First-principles data

## Ni5Cu2Au2 [Immm]
r²SCAN results
remark: doubtful: it includes the strain energy of another functional's geometry
enthalpy of mixing ΔH_mix from the I4/mmm end members Ni₅Cu₄ and Ni₅Au₄: -6.638 meV/atom